First-principles data

Crystal  Space group  Theory  Remark  Highest optical phonon frequency at Γ [1/cm]
Ir2CoTa  I-4m2  HSE  without LO-TO splitting  203